Simulation summary

Calculations on YSc2InN4 (space group P2/m) with r2SCAN+D3(BJ) yield a lowest q = 0 optical phonon frequency ν_opt (minus sign if imaginary) of 120.4 cm-1.
Calculations on CaAl2 (space group I4/mmm) with PBE yield a lowest q = 0 optical phonon frequency ν_opt (minus sign if imaginary) of 162.3 cm-1.
Calculations on Ga5P4As (space group R3m) with GFN1-xTB (tight binding) yield a lowest q = 0 optical phonon frequency ν_opt (minus sign if imaginary) of 44.94 cm-1.
Calculations on cinnabar-type HgSe (+2.25% biaxial strain parallel to (0001)) with PBE+D3(BJ) yield a lowest q = 0 optical phonon frequency ν_opt (minus sign if imaginary) of 28.81 cm-1.
Calculations on wurtzite MgTe (space group P63mc) (-0.75% biaxial strain parallel to (0001)) with MACE-MPA-0+D3(BJ) (machine-learned potential) yield a lowest q = 0 optical phonon frequency ν_opt (minus sign if imaginary) of 31.37 cm-1.
Calculations on Sr2NI (space group R-3m) (with the lattice vectors of Ba2NI) with PBE yield a lowest q = 0 optical phonon frequency ν_opt (minus sign if imaginary) of 34.34 cm-1.
Calculations on NaZn2 (space group Fd-3m) (at 2.5 GPa) with PET-OMat-S (machine-learned potential) yield a lowest q = 0 optical phonon frequency ν_opt (minus sign if imaginary) of 102.7 cm-1.
With MACE-MPA-0 (machine-learned potential), we obtain for PbTi2ZrO6 (space group P4/mmm) a lowest q = 0 optical phonon frequency ν_opt (minus sign if imaginary) of -227.3 cm-1.
With PBE, we obtain for Ga2AlN3 (space group P3m1) a lowest q = 0 optical phonon frequency ν_opt (minus sign if imaginary) of 122.5 cm-1.
With PET-OMat-S (machine-learned potential), we obtain for FeCoNi2 (space group P-3m1) a lowest q = 0 optical phonon frequency ν_opt (minus sign if imaginary) of 104.3 cm-1.
With PBEsol, we obtain for In3AlP4 (space group R3m) (+2% biaxial strain parallel to (0001)) a lowest q = 0 optical phonon frequency ν_opt (minus sign if imaginary) of 45.85 cm-1.
With GFN1-xTB (tight binding), we obtain for ZrSSe (space group P3m1) (uniaxially strained by +2.4% along [11-20]) (remark: doubtful: it relaxed to a cell whose proportions differ from the given one's by over 8%) a lowest q = 0 optical phonon frequency ν_opt (minus sign if imaginary) of 116.3 cm-1.
Calculations on Ti2SSe3 (space group P3m1) with rev-vdW-DF2 yield a lowest q = 0 optical phonon frequency ν_opt (minus sign if imaginary) of 33.23 cm-1.
With PBE, we obtain for HfSn3O8 (space group C2/m) (with the lattice vectors of HfTi3O8) a lowest q = 0 optical phonon frequency ν_opt (minus sign if imaginary) of 85.05 cm-1.
Calculations on B2 MgPd (+3% strain along the [001] axis, no transverse cell relaxation) with AM05 yield a lowest q = 0 optical phonon frequency ν_opt (minus sign if imaginary) of 235.7 cm-1.
With PET-OMat-S (machine-learned potential), we obtain for Ni8GeSi7 (space group Pm) a lowest q = 0 optical phonon frequency ν_opt (minus sign if imaginary) of 99.02 cm-1.
Calculations on zinc blende InAs (space group F-43m) (-2.4% biaxial strain parallel to (001)) with GFN1-xTB (tight binding) yield a lowest q = 0 optical phonon frequency ν_opt (minus sign if imaginary) of 232.0 cm-1.
Calculations on CeFeRuP2 (space group I-4m2) with PET-OMat-S (machine-learned potential) yield a lowest q = 0 optical phonon frequency ν_opt (minus sign if imaginary) of 125.5 cm-1.
Calculations on Zr4GaAlC2 (space group P-6m2) with SevenNet-0 (machine-learned potential) yield a lowest q = 0 optical phonon frequency ν_opt (minus sign if imaginary) of 48.84 cm-1.
With SevenNet-0+D3(BJ) (machine-learned potential), we obtain for InAlO3 (space group C2/m) a lowest q = 0 optical phonon frequency ν_opt (minus sign if imaginary) of 28.79 cm-1.
With PBEsol, we obtain for BaSrHfTiO6 (space group F-43m) (-2.25% biaxial strain in the (001) plane, other dimensions held) a lowest q = 0 optical phonon frequency ν_opt (minus sign if imaginary) of -126.2 cm-1, a mean electronic dielectric constant ε_∞ of 5.361, a static refractive index n(0) averaged over directions of 2.315 and a birefringence Δn (n_e − n_o) of -0.016.
Calculations on tetragonal WSi2 (space group I4/mmm) (-3.6% biaxial strain parallel to (001)) with r²SCAN (remark: doubtful: differences from other cells or methods may come from unequal k-meshes, smearings or other settings) yield a lowest q = 0 optical phonon frequency ν_opt (minus sign if imaginary) of 309.9 cm-1.
Calculations on WMoSe4 (space group P-6m2) (+2.25% biaxial strain parallel to (0001)) with PBE+D3(BJ) yield a lowest q = 0 optical phonon frequency ν_opt (minus sign if imaginary) of 27.20 cm-1.
Calculations on MgAg (space group R-3m) (-3% biaxial strain parallel to (0001)) with LDA yield a lowest q = 0 optical phonon frequency ν_opt (minus sign if imaginary) of 121.9 cm-1.
Calculations on NaLi2Sb (space group Fm-3m) with r²SCAN yield a lowest q = 0 optical phonon frequency ν_opt (minus sign if imaginary) of 138.5 cm-1.
Calculations on vacancy-ordered double perovskite Rb2PdCl6 (space group Fm-3m) with PBE yield a lowest q = 0 optical phonon frequency ν_opt (minus sign if imaginary) of 36.65 cm-1, a mean electronic dielectric constant ε_∞ of 3.364, a static refractive index n(0) averaged over directions of 1.834 and a birefringence Δn (n_e − n_o) of 0.000.
Calculations on β-MgCl2 (+1% biaxial strain parallel to (0001)) with PET-OMat-S+D3(BJ) (machine-learned potential) yield a lowest q = 0 optical phonon frequency ν_opt (minus sign if imaginary) of 158.7 cm-1.
With PBE, we obtain for CdMgS2 (space group P3m1) a lowest q = 0 optical phonon frequency ν_opt (minus sign if imaginary) of 64.88 cm-1, a mean electronic dielectric constant ε_∞ of 4.896 and a static refractive index n(0) averaged over directions of 2.213.
With PBE, we obtain for In2SbAs (space group P-4m2) (uniaxially strained by +3% along [001]) a lowest q = 0 optical phonon frequency ν_opt (minus sign if imaginary) of 35.61 cm-1.
With PBE, we obtain for cubic BaTiO3 (space group Pm-3m) (uniaxially strained by -1.6% along [110]) a lowest q = 0 optical phonon frequency ν_opt (minus sign if imaginary) of -260.2 cm-1.
With PBE, we obtain for RbKCl2 (space group P4/mmm) (uniaxially strained by +0.5% along [100]) a lowest q = 0 optical phonon frequency ν_opt (minus sign if imaginary) of 49.54 cm-1, a mean electronic dielectric constant ε_∞ of 2.276 and a static refractive index n(0) averaged over directions of 1.509.
With EAM (force field), we obtain for WMo2 (space group P-3m1) (uniaxially strained by +3% along [0001]) a lowest q = 0 optical phonon frequency ν_opt (minus sign if imaginary) of 163.2 cm-1.